Calculated properties

Within r2SCAN meta-GGA, the 197Au Mössbauer parameters of AuPd6Rh (space group No. 123) is found to have a quadrupole splitting (Au) of 0.25 mm/s, a field gradient Vzz (Au) of 2.34 ×10²¹ V/m² and a field gradient's asymmetry (Au) of 0.00.

Within r2SCAN meta-GGA, the 193Ir Mössbauer parameters of Ir4LaGe6 (space group No. 121) is found to have a quadrupole splitting (Ir) of 1.53 mm/s, a field gradient Vzz (Ir) of 9.52 ×10²¹ V/m² and a field gradient's asymmetry (Ir) of 0.49.

The 197Au Mössbauer parameters of Ga2Au2Sc5 (space group No. 64) was studied in r2SCAN meta-GGA, where its quadrupole splitting (Au) equals -2.11 mm/s, its field gradient Vzz (Au) equals -19.4 ×10²¹ V/m² and its field gradient's asymmetry (Au) equals 0.39.

The 193Ir Mössbauer parameters of IrCoY (space group No. 74) was studied in r2SCAN meta-GGA, where its quadrupole splitting (Ir) equals -4.50 mm/s, its field gradient Vzz (Ir) equals -28.7 ×10²¹ V/m² and its field gradient's asymmetry (Ir) equals 0.32.

The 193Ir Mössbauer parameters of IrNi3La2 (space group No. 166) was studied in r2SCAN meta-GGA, where its quadrupole splitting (Ir) equals -4.79 mm/s, its field gradient Vzz (Ir) equals -31.1 ×10²¹ V/m² and its field gradient's asymmetry (Ir) equals 0.00.

Within r2SCAN meta-GGA, the 197Au Mössbauer parameters of AlAuBaGe2 (space group No. 107) is found to have a quadrupole splitting (Au) of -0.77 mm/s, a field gradient Vzz (Au) of -7.25 ×10²¹ V/m² and a field gradient's asymmetry (Au) of 0.00.

Within r2SCAN meta-GGA, the 197Au Mössbauer parameters of Au2Pd2Ti (space group No. 12) is found to have a quadrupole splitting (Au) of -0.73 mm/s, a field gradient Vzz (Au) of -6.77 ×10²¹ V/m² and a field gradient's asymmetry (Au) of 0.26.

The 197Au Mössbauer spectrum of Pd2Ag6Au (space group P42/mnm) was studied in r2SCAN meta-GGA, where its quadrupole splitting (Au) equals 0.77 mm/s, its field gradient Vzz (Au) equals 7.25 ×10²¹ V/m² and its field gradient's asymmetry (Au) equals 0.10.

The 193Ir Mössbauer parameters of GeIrTe (space group No. 14) was studied in r2SCAN meta-GGA, where its quadrupole splitting (Ir) equals 1.97 mm/s, its field gradient Vzz (Ir) equals 12.7 ×10²¹ V/m² and its field gradient's asymmetry (Ir) equals 0.18.

The 193Ir Mössbauer parameters of Sn4IrRh3La2 (space group No. 115) was studied in r2SCAN meta-GGA, where its quadrupole splitting (Ir) equals 0.11 mm/s, its field gradient Vzz (Ir) equals 0.71 ×10²¹ V/m² and its field gradient's asymmetry (Ir) equals 0.00.

The 197Au Mössbauer parameters of AuPd14Cr (space group No. 123) was studied in r2SCAN meta-GGA, where its quadrupole splitting (Au) equals 0.27 mm/s, its field gradient Vzz (Au) equals 2.51 ×10²¹ V/m² and its field gradient's asymmetry (Au) equals 0.00.

Within r2SCAN+rVV10, the 193Ir Mössbauer parameters of IrPbBr6 (space group No. 12) is found to have a quadrupole splitting (Ir) of 2.66 mm/s, a field gradient Vzz (Ir) of 16.6 ×10²¹ V/m² and a field gradient's asymmetry (Ir) of 0.51.

Within r2SCAN meta-GGA, the 193Ir Mössbauer parameters of PtIr2Rh5 (space group No. 139) is found to have a quadrupole splitting (Ir) of -0.14 mm/s, a field gradient Vzz (Ir) of -0.88 ×10²¹ V/m² and a field gradient's asymmetry (Ir) of 0.00.

The 197Au Mössbauer parameters of AuYSi2 (space group No. 11) was studied in r2SCAN meta-GGA, where its quadrupole splitting (Au) equals -1.97 mm/s, its field gradient Vzz (Au) equals -16.8 ×10²¹ V/m² and its field gradient's asymmetry (Au) equals 0.82.

Within r2SCAN meta-GGA, the 193Ir Mössbauer parameters of Ir2AlSr6O12 (space group No. 12) is found to have a quadrupole splitting (Ir) of -0.28 mm/s, a field gradient Vzz (Ir) of -1.59 ×10²¹ V/m² and a field gradient's asymmetry (Ir) of 0.88.

The 197Au Mössbauer spectrum of FeNi2Au (space group I4/mmm) was studied in r2SCAN meta-GGA, where its quadrupole splitting (Au) equals -0.41 mm/s, its field gradient Vzz (Au) equals -3.82 ×10²¹ V/m² and its field gradient's asymmetry (Au) equals 0.00.

The 193Ir Mössbauer parameters of CuIrCo2Sc4 (space group No. 166) was studied in r2SCAN meta-GGA, where its quadrupole splitting (Ir) equals 0.41 mm/s, its field gradient Vzz (Ir) equals 2.36 ×10²¹ V/m² and its field gradient's asymmetry (Ir) equals 0.89.

The 197Au Mössbauer parameters of InAu2Ba2 (space group No. 15) was studied in r2SCAN meta-GGA, where its quadrupole splitting (Au) equals 3.64 mm/s, its field gradient Vzz (Au) equals 34.0 ×10²¹ V/m² and its field gradient's asymmetry (Au) equals 0.26.

Within r2SCAN meta-GGA, the 193Ir Mössbauer spectrum of SrIrPdGaSn (space group P4/nmm) is found to have a quadrupole splitting (Ir) of 0.73 mm/s, a field gradient Vzz (Ir) of 4.71 ×10²¹ V/m² and a field gradient's asymmetry (Ir) of 0.00.

Within r2SCAN meta-GGA, the 193Ir Mössbauer parameters of Ir2Y3Ge3 (space group No. 63) is found to have a quadrupole splitting (Ir) of 4.00 mm/s, a field gradient Vzz (Ir) of 25.9 ×10²¹ V/m² and a field gradient's asymmetry (Ir) of 0.09.

Within r2SCAN meta-GGA, the 193Ir Mössbauer parameters of Ag2IrMg4 (space group No. 166) is found to have a quadrupole splitting (Ir) of -0.80 mm/s, a field gradient Vzz (Ir) of -5.20 ×10²¹ V/m² and a field gradient's asymmetry (Ir) of 0.00.

The 197Au Mössbauer spectrum of AuScSe2 (space group R-3m) was studied in r2SCAN+rVV10, where its quadrupole splitting (Au) equals -4.31 mm/s, its field gradient Vzz (Au) equals -40.6 ×10²¹ V/m² and its field gradient's asymmetry (Au) equals 0.00.

Within r2SCAN meta-GGA, the 197Au Mössbauer parameters of AuV4C2S (space group No. 187) is found to have a quadrupole splitting (Au) of -1.97 mm/s, a field gradient Vzz (Au) of -18.6 ×10²¹ V/m² and a field gradient's asymmetry (Au) of 0.00.

Within r2SCAN meta-GGA, the 193Ir Mössbauer parameters of IrSbAs (space group No. 14) is found to have a quadrupole splitting (Ir) of 3.10 mm/s, a field gradient Vzz (Ir) of 19.5 ×10²¹ V/m² and a field gradient's asymmetry (Ir) of 0.42.